First-principles data

Crystal & Symmetry & System & Theory & Result & measured \\
\hline
tetragonal Ti2CN & P4/mmm & - & PBEsol & lattice parameter along the a axis 3.003 Å; cell parameter along the c axis 4.251 Å; mass per unit volume 5.275 g/cm³; mean nearest-neighbour distance 2.123 Å; minimum interatomic distance 2.123 Å & - \\
yavapaiite-type BaGeP2O8 & - & chlorine substitutional on oxygen (4-fold site), site fraction 1/24 & PBEsol & lattice parameter along the a axis 8.086 Å; b-axis lattice constant 5.126 Å; cell parameter along the c axis 7.821 Å; mean separation between the doped site and its nearest neighbour (NN) 2.620 Å; ΔV_atom/V_atom 3.447 % & - \\
cubic Cu4WTi & F-43m & tantalum substitutional on tungsten, 12.5% Ta substitution & PBE & lattice parameter along the a axis 6.852 Å; average distance from the impurity site to the 16 nearest atoms 2.896 Å; ΔV_atom/V_atom 0.468 % & - \\
AlZr2C MAX phase & - & boron substitutional on carbon, site fraction 1/8 & PBEsol & lattice parameter along the a axis 3.301 Å; cell parameter along the c axis 14.55 Å; average distance from the impurity site to the 6 nearest atoms 2.326 Å; ΔV_atom/V_atom 0.834 % & - \\
monoclinic B6P5N & Cm & - & r2SCAN & lattice parameter along the a axis 5.378 Å; b-axis lattice constant 9.323 Å; cell parameter along the c axis 5.373 Å & - \\
monoclinic Sn3Ge3N8 & Pm & - & PBEsol & lattice parameter along the a axis 8.268 Å; b-axis lattice constant 3.241 Å; cell parameter along the c axis 8.449 Å; lattice angle β of the conventional cell 118.6 deg & - \\
trigonal Ti3LiS6 & P-3m1 & - & PBE+D3(BJ) & lattice parameter along the a axis 3.366 Å; cell parameter along the c axis 17.15 Å & - \\
orthorhombic NiPd2Co & Pmmm & - & PBEsol & lattice parameter along the a axis 2.649 Å; b-axis lattice constant 3.608 Å; cell parameter along the c axis 5.302 Å; mass per unit volume 10.83 g/cm³; mean nearest-neighbour distance 2.600 Å; minimum interatomic distance 2.599 Å & - \\
WVS2Te2 & P3m1 & Bi substituting for Te (next to 3 V), 1 in 8 & PBE+D3(BJ) & lattice parameter along the a axis 3.317 Å; cell parameter along the c axis 12.73 Å; average distance from the impurity site to the 3 nearest atoms 2.928 Å; ΔV_atom/V_atom 0.528 % & - \\
Hf5ZrN6 & P2/m & - & PBEsol & lattice parameter along the a axis 5.513 Å; b-axis lattice constant 3.181 Å; cell parameter along the c axis 7.801 Å & - \\
rhombohedral Al6Ag & R-3 & - & PBEsol & lattice parameter along the a axis 7.548 Å; cell parameter along the c axis 6.950 Å; mass per unit volume 3.919 g/cm³; mean nearest-neighbour distance 2.824 Å; minimum interatomic distance 2.820 Å & - \\
trigonal ZnCd3S4 & P3m1 & phosphorus substitutional on sulfur (site 1 of 4), doped with 25% phosphorus, biaxially strained by -2.4% in the ordered crystal's own (0001) plane & LDA & lattice parameter along the a axis 3.874 Å; cell parameter along the c axis 13.66 Å; average distance from the impurity site to the 4 nearest atoms 2.454 Å; ΔV_atom/V_atom 1.314 % & - \\
tetragonal ZnCdMg2O4 & P4/mmm & nitrogen substitutional on oxygen (next to 2 Cd and 4 Mg), site fraction 1/16 & r2SCAN & lattice parameter along the a axis 4.414 Å; cell parameter along the c axis 4.352 Å; average distance from the impurity site to the 6 nearest atoms 2.174 Å; ΔV_atom/V_atom -0.242 % & - \\
trigonal NiZnRb2Cl6 & P-3 & - & r2SCAN & lattice parameter along the a axis 7.001 Å; cell parameter along the c axis 5.943 Å & - \\
cooperite (platinum(II) sulfide) & - & iron substitutional on platinum, site fraction 1/16 & r2SCAN & lattice parameter along the a axis 3.492 Å; cell parameter along the c axis 6.105 Å; average distance from the impurity site to the 4 nearest atoms 2.286 Å; ΔV_atom/V_atom -0.341 % & - \\
NaAgSc2Te2Se2 & P4/mmm & Zn substituting for Ag, 1 in 4 & PBE & lattice parameter along the a axis 5.733 Å; cell parameter along the c axis 5.890 Å; average distance from the impurity site to the 6 nearest atoms 2.804 Å; ΔV_atom/V_atom -0.428 % & - \\
Ta2S5 & Pmmn & - & PBEsol & lattice parameter along the a axis 4.622 Å; b-axis lattice constant 15.00 Å; cell parameter along the c axis 5.113 Å; mass per unit volume 4.893 g/cm³; mean nearest-neighbour distance 2.266 Å; minimum interatomic distance 2.159 Å & - \\
Föppl-structure lithium peroxide & - & nitrogen substitutional on oxygen, site fraction 1/16 & PBE & lattice parameter along the a axis 3.167 Å; cell parameter along the c axis 7.714 Å; mean separation between the doped site and its nearest neighbour (NN) 1.432 Å; ΔV_atom/V_atom 0.968 % & - \\
tetragonal HgPt5P & P4/mmm & gold substitutional on platinum (12-fold site), site fraction 1/20 & r2SCAN & lattice parameter along the a axis 3.946 Å; cell parameter along the c axis 7.184 Å; average distance from the impurity site to the 12 nearest atoms 2.900 Å; ΔV_atom/V_atom 0.456 % & - \\
tetragonal SnInAg6 & P4/mmm & mercury substitutional on indium, site fraction 1/4 & PBEsol & lattice parameter along the a axis 4.164 Å; cell parameter along the c axis 8.268 Å; average distance from the impurity site to the 12 nearest atoms 2.934 Å; ΔV_atom/V_atom -0.051 % & - \\
tetragonal CaLa2S4 (calcium lanthanum sulfide) & I-42d & - & r2SCAN & lattice parameter along the a axis 8.685 Å; cell parameter along the c axis 8.750 Å & - \\
orthorhombic ZnHg2Te3 & Imm2 & - & PBE & lattice parameter along the a axis 4.589 Å; b-axis lattice constant 13.76 Å; cell parameter along the c axis 6.505 Å & - \\
tetragonal Ti2BaAs2O & P4/mmm & hafnium substitutional on titanium, site fraction 1/8 & PBEsol & lattice parameter along the a axis 4.042 Å; cell parameter along the c axis 7.264 Å; average distance from the impurity site to the 2 nearest atoms 2.071 Å; ΔV_atom/V_atom 1.801 % & - \\
hexagonal Y2Ca2CAs2 & P-6m2 & - & r2SCAN & lattice parameter along the a axis 4.209 Å; cell parameter along the c axis 11.83 Å & - \\
rhombohedral Cd6Se5Te & R3 & - & PBEsol & lattice parameter along the a axis 7.539 Å; cell parameter along the c axis 21.34 Å & - \\
trigonal GaPdLiCl6 & P-31c & cobalt substitutional on gallium, site fraction 1/4 & PBEsol & lattice parameter along the a axis 6.037 Å; cell parameter along the c axis 10.91 Å; average distance from the impurity site to the 6 nearest atoms 2.256 Å; ΔV_atom/V_atom -1.977 % & - \\
cubic Rb2SbCl6 & Fm-3m & bromine substitutional on chlorine, site fraction 1/24 & PBEsol & lattice parameter along the a axis 10.13 Å; mean separation between the doped site and its nearest neighbour (NN) 2.677 Å; ΔV_atom/V_atom 0.893 % & - \\
tetragonal ZrSiO4 (zirconium silicate) & I-4m2 & - & PBE & lattice parameter along the a axis 3.753 Å; cell parameter along the c axis 9.958 Å; mass per unit volume 4.340 g/cm³; mean nearest-neighbour distance 1.845 Å; minimum interatomic distance 1.752 Å & ZrSiO4 (zircon, I41/amd): density = 4.7 g/cm³ (298 K) \\
L10 titanium aluminide & - & - & PBE & lattice parameter along the a axis 2.824 Å; cell parameter along the c axis 4.064 Å; mass per unit volume 3.834 g/cm³; mean nearest-neighbour distance 2.824 Å; minimum interatomic distance 2.824 Å & TiAl (L1_0, P4/mmm): density = 3.89 g/cm³; TiAl (tetragonal P4/mmm): a = 2.831, c = 4.067 Å (phase in multiphase Ta-doped Ti-Al alloy, XRD Rietveld refinement) \\
tetragonal Zr2Ge2PCl & P4mm & selenium substitutional on phosphorus, site fraction 1/4 & PBE & lattice parameter along the a axis 3.703 Å; cell parameter along the c axis 8.161 Å; average distance from the impurity site to the 5 nearest atoms 2.846 Å; ΔV_atom/V_atom 1.234 % & - \\
trigonal ZnCdSSe & P3m1 & indium substitutional on cadmium (next to 1 S and 3 Se), site fraction 1/8 & PBE & lattice parameter along the a axis 4.103 Å; cell parameter along the c axis 13.68 Å; average distance from the impurity site to the 4 nearest atoms 2.616 Å; ΔV_atom/V_atom 1.041 % & - \\
K2Te & Immm & Sb substituting for Te, under +1% of biaxial strain in the (110) plane, 1 in 8 & PBE & lattice parameter along the a axis 5.762 Å; b-axis lattice constant 5.885 Å; cell parameter along the c axis 8.322 Å; average distance from the impurity site to the 8 nearest atoms 3.621 Å; ΔV_atom/V_atom 0.058 % & - \\